Crystal  Space group  Method  Remark  Mixing energy relative to Au and In in the Im$\bar{3}$m structure [meV per atom]
AuIn  Pm$\bar{3}$m, no. 221  HSE  doubtful: it includes the strain energy of another functional's geometry  -90.83
In3Au  Fm-3m  rSCAN  doubtful: it includes the strain energy of another functional's geometry  -21.64